Calculated properties

crystal & space group & theory & result \\
\hline
Sr2MgAg2 & P4/mbm & r2SCAN & calculated E_gap 0.00 eV \\
CaAu & Cmcm & r2SCAN & shear modulus 20 GPa; modulus of elasticity 53 GPa \\